First-principles data

crystal & space group & system & functional & remark & result \\
\hline
CHCC(O)CHC(a) → CCHCO(a) + CHC(a) on the iridium (211) surface & - & - & RPBE//rev-vdW-DF2 & - & energy barrier for the surface reaction from the adsorbed initial state 1.31 eV \\
clean platinum (111) surface & - & reaction Mo(PhEt)2 → Mo(PhEt)* + PhEt* (Mo(PhEt)2 = bis(ethylbenzene)molybdenum), 1.07 nm² cell, gas at 10 Pa & transition-state theory on r²SCAN+rVV10 & this method missed its lab check on sticking probabilities; from a constrained structure, not a true saddle; its electronic state is in doubt; with estimated vibrations & log10 of the reverse rate constant in s⁻¹ at 250 °C 1.8 \\
clean molybdenum (110) surface & - & reaction Hf(NMe2)4 → Hf(NMe2)3* + NMe2* (Hf(NMe2)4 = tetrakis(dimethylamido)hafnium) at a full inhibitor layer of butylphosphonic acid (bound by BuPO3H2 → PC4H10O3* + ½ H2; 5.9 per nm²), less one molecule per cell,, 1.54 nm² cell, gas at 10 Pa & transition-state theory on r²SCAN+rVV10 & not checked against measurements; a structure isn't fully relaxed; a surface atom is drawn up, over an unknown barrier; from a constrained structure, not a true saddle; the final products' energy is unknown; the inhibitors move aside, over an unknown barrier; the reference layer relaxed to a lower form; with estimated vibrations & log₁₀ of the net reaction rate per surface site (s⁻¹) at 150 °C, side reactions ignored -108.9; log₁₀ of the net reaction rate per surface site (s⁻¹) at 250 °C, side reactions ignored -89.3; log₁₀ of the net reaction rate per surface site (s⁻¹) at 350 °C, side reactions ignored -76.0 \\
CoSi$_{2}$ (fluorite, C1), Σ11 (113)[1-10] symmetric tilt GB, Zn on Co site & - & most stable site, one solute atom per 0.94 nm² & DFT-r2SCAN & - & smallest Zn-Si spacing around the Zn solute 2.47 Å; smallest Zn-Co spacing around the Zn solute 2.57 Å; Voronoi cell volume of the Zn solute 14.7 Å^3 \\
reduced-density amorphous InGaZnO$_{4}$ (ρ = 5.24 g cm⁻³) & - & In atom (neighbours O at 2.10, 2.14, 2.15 and 2.24 Å; nearest metal Zn at 3.09 Å; 2.32 Å from the defect) with the most spin in its sphere at an O vacancy (charge +1; the missing O was bonded to 1 In, 1 Ga and 1 Zn; nearest metals In at 2.3 Å, Zn at 2.6 Å, Zn at 2.8 Å, Ga at 2.9 Å and In at 3.1 Å) & HSE06 on r²SCAN geometries & not checked against measurements; a learned potential made the glass; it may ionize in a larger cell; this method's Ga and In couplings were 30 to 70% too small in two measured radicals; the isotropic part lacks core polarization; this form is never the stable one in HSE06 & isotropic hyperfine constant A$_{iso}$ of ¹¹⁵In 5899 MHz; ¹¹⁵In hyperfine coupling tensor principal component (smallest in magnitude) 5825 MHz; principal hyperfine parameter A$_{ii}$ of ¹¹⁵In (second largest in magnitude) 5832 MHz; largest-magnitude eigenvalue of the In-115 hyperfine matrix 6040 MHz \\
oxygen vacancy (V_O) close to the interface between amorphous Al$_{2}$O$_{3}$ and amorphous InGaZn$_{4}$O$_{7}$ & - & 2.2 Å into the amorphous InGaZn4O7 from interface 1, at a site bonded to 4 Zn & DFT-HSE06 & one site in one model & M$_{tot}$ (spin) for charge state +1 1 μB; shortest Zn-Zn distance across the vacancy in charge state +1 2.87 Å; Hirshfeld spin population of the most spin-polarized atom, Zn, charge state +1 0.21 μB \\
HBr-adsorbed a-HfO$_{2}$ (10.0 HBr/nm², initially bare surface) & - & 1.20 nm² cell & r²SCAN+rVV10 & a rebuilt layer, which a real surface needn't reach; from a provisional projection; one patch of a glass that a learned potential made & ICOHP(H-O), mean for added H bonded to 1 O -8.51 eV; mean H-O bond order (ICOBI) for added H bonded to 1 O 0.69 \\
zincblende GeSi & - & vacant Si lattice site, ordered model, charge +2, no free-carrier scattering & r²SCAN + T-matrix and Boltzmann transport & this method missed its lab check on dopants that give free carriers; the change in the bonds probably reaches beyond the atoms calculated; the real, disordered material conducts heat much less well; a lower structure may have been missed; this charge state may not be the stable one; rough, as an atom is too loosely held to be harmonic; sensitive to a small gap between the defect's levels & threshold defect concentration (10% decrease in lattice thermal conductivity κ$_{lat}$, 300 K) 5.2e+17 cm^-3; threshold defect concentration (50% decrease in lattice thermal conductivity κ$_{lat}$, 300 K) 1e+19 cm^-3 \\
rutile SnO$_{2}$ & - & substitutional Si on the Sn site (Si$_\text{Sn}$), neutral, averaged over directions & PBEsol (partly with r²SCAN force constants) + T-matrix and Boltzmann transport & the same calculation in r2SCAN missed its lab check & lattice thermal conductivity at 300 K for a defect concentration of 1 × 10¹⁷ cm⁻³ 38.4 W/(m·K); phononic thermal conductivity at 300 K with 1 × 10¹⁸ defects per cubic centimeter 38.3 W/(m·K); κ$_{L}$ at 300 K with 1 × 10¹⁹ defects/cm³ 37.4 W/(m·K); κ$_{L}$ at 300 K with 1 × 10²⁰ defects/cm³ 31.4 W/(m·K); 300 K lattice thermal conductivity at a defect density of 1E21 cm-3 16.9 W/(m·K) \\
amorphous multicomponent oxide with In, Ga and Zn cations in a mole ratio of 1:1:4 & - & O atom (neighbours Zn at 1.97 Å (which has 5 O), In at 2.09 Å (5 O), Zn at 2.10 Å (5 O), In at 2.22 Å (5 O); 2.57 Å from the defect) at interstitial H (charge 0; as H on metal; nearest metals Zn at 1.7 Å, In at 2.0 Å, Zn at 2.7 Å, In at 2.8 Å and Zn at 3.2 Å) & HSE06 on r²SCAN geometries & a learned potential made the glass; the structure isn't a minimum in HSE06; this form is never the stable one in HSE06 & ¹⁷O isotropic hyperfine coupling constant -4.9 MHz; smallest-magnitude principal value of the ¹⁷O hyperfine tensor 15.1 MHz; ¹⁷O hyperfine coupling A$_{yy}$ (intermediate-magnitude principal value) 15.4 MHz; principal value of A(¹⁷O) with the largest magnitude -45.0 MHz \\
TiSi$_{2}$ (113) & Fddd, no. 70 & outer planes as cut: Si/Ti/Ti/Si at depths of 0.0/0.2/0.8/1.0 Å, axes: 4.8 × 8.3 × 8.5 Å & r²SCAN+rVV10//rev-vdW-DF2 & not checked against measurements; the surface reconstructs far from this termination & surface energy σ (at mid-range chemical potentials) 2.59 J/m^2 \\
an isolated pair of neutral B and Te atoms & - & lowest electronic state found, the interaction energy over the bare nuclei's repulsion & scalar-relativistic r²SCAN & not checked against measurements & interatomic screening function at 1 Å separation 0.0141; interatomic screening function at 1.1 Å separation 0.00994; interatomic screening function at 1.2 Å separation 0.00663; interatomic screening function at 1.3 Å separation 0.00400; interatomic screening function at 1.4 Å separation 0.00198; interatomic screening function at 1.5 Å separation 0.000466 \\
amorphous multicomponent oxide with In, Ga and Zn cations in a mole ratio of 3:1:2 & - & In atom (bonded to 6 O; 3.69 Å from the defect) at an O vacancy holding one H (charge +1; as H on metal; the missing O was bonded to 3 In and 1 Zn; nearest metals Zn at 2.0 Å, In at 2.2 Å, In at 2.5 Å, In at 2.5 Å and In at 3.6 Å) & HSE06 on r²SCAN geometries & such values missed their lab check, which had only other elements; a learned potential made the glass & C_Q(¹¹⁵In) 120 MHz \\
an adatom of Au on free-standing monolayer SnO & - & - & DFT-HSE06 & such values missed their lab check & E(0/+1) - E$_{VBM}$ 1.64 eV; E$_{CBM}$ - E(0/+1) 2.35 eV; ε(+1/0) − E$_{vac}$ -4.46 eV; E(-1/0) - E$_{VBM}$ 1.92 eV; E$_{CBM}$ - E(-1/0) 2.07 eV; ε(0/-1) − E$_{vac}$ -4.18 eV \\
LiF(100) & - & reaction Li(py)* + F* → Li vacancy + LiF(py)(g) (py = pyridine) at a top Li atom (originally bonded to 5 F), 1.18 nm² cell & r²SCAN+rVV10 & not checked against measurements & E$_{des}$ of the etch product 3.72 eV \\
amorphous multicomponent oxide with In, Ga and Zn cations in a mole ratio of 4:2:3 & - & O atom (bonded to 2 In, 1 Ga and 1 Zn; 3.85 Å from the defect) at interstitial H (charge -1; as H on metal; nearest metals In at 1.9 Å, In at 1.9 Å, Zn at 3.5 Å, Zn at 3.5 Å and In at 3.6 Å) & LAK on r²SCAN geometries & such values missed their lab check; a learned potential made the glass; usually not the lowest form at this charge; includes a lasting rearrangement of the glass & ¹⁷O quadrupole coupling C_Q (eQV_zz/h) 1.63 MHz \\